Simulation summary

the L21 Ni2MnSn (110) surface (t_film = 6.4 Å) was studied in DFT (PBE), where its surface energy σ equals 1.2 J/m².